DFT results

- FeNi₃B₅ in Cmcm: r2SCAN energy of formation -0.15 eV/atom
- LiMgCu2P2 in P-3m1: PBE density 4.26 g/cm³, energy above competing phases 71 meV/atom, cohesive energy 3.23 eV/atom, states at Fermi level 0.53 per eV per atom
- MnPt₃O₆ in Cmmm: PBEsol, harmonic lowest optical phonon at Γ (negative if imaginary) by PBEsol 105 cm⁻¹, highest phonon at Γ without the LO shift by PBEsol 709 cm⁻¹, lowest phonon among the waves that double the cell (negative if imaginary) by PBEsol 48 cm⁻¹, most imaginary phonon (negative, or 0 if there is none) by PBEsol 0 cm⁻¹, top of the phonon spectrum by PBEsol 743 cm⁻¹, mean phonon frequency by PBEsol 372 cm⁻¹
- LuBr₃ in R3̄: HSE06+D3 calculated least direct gap 5.39 eV, density 5.42 g/cm³, energy above competing phases -378 meV/atom; vs measured: density = 5.17 g/cm³ (rhombohedral)
- InSeCl in P3m1: HSE06 calculated band gap 2.50 eV
- YbMgSn in P63mc: r2SCAN density 6.88 g/cm³, energy above competing phases 40 meV/atom, cohesive energy 2.93 eV/atom, states at Fermi level 0.57 per eV per atom
- KCuMnF₇ in Imma: r2SCAN+U largest atomic moment 2.53 μB, magnetisation 0.00 T, lead of parallel spins over the best other order -9 meV per magnetic atom
- K3Au3Bi2 in I-43m: r2SCAN+rVV10 volume 29.9 Å³/atom